Simulation summary

| Compound | Case | Functional | Remark | Gibbs free energy of the product complex relative to the separated reactants at 25 °C [kJ/mol] |
|---|---|---|---|---|
| cleavage of the Hf-O bond in Hf(OSiH3)2(OH)-OSiH3 (a model cluster for Hf silicate) by aqueous HF | 3 further explicit waters, etchant at 1 mol/L, a path on which the metal first binds the new group | r2SCAN-D4/SMD//B3LYP-D4 | this method missed its lab check; includes the metal's uptake of water; the metal may hold too few waters; forms with a further bridge, which can be much lower, were left out | -65.4 |
| the aqueous oxidation of the Si-Ge bond of SiH(OH)2-GeH3 (a cluster model of SiGe) by H2O2 with HF | 3 further explicit waters, etchant at 1 mol/L, its parts already together, multistep oxidation | LC-ωPBE-D3(BJ)/SMD//B3LYP-D4 | this method missed its lab check | -460.8 |
| NH3-assisted hydrolysis of the Si–Si bond in the silicon cluster model SiH(SiH3)(OH)-SiH3 in aqueous solution | 3 further explicit waters, etchant at 1 mol/L, associative path | DLPNO-CCSD(T)/CBS//B3LYP-D4 plus ωB97M-V/SMD solvation | this method missed its lab check | -61.2 |
| Si-O cleavage by aqueous HF/H3PO4 in a Si(OSiH3)(OH)2-OSiH3 cluster representing SiO2 | 3 further explicit waters, etchant at 1 mol/L, its parts already together, associative path | LC-ωPBE-D3(BJ)/SMD//B3LYP-D4 | this method missed its lab check | 17.5 |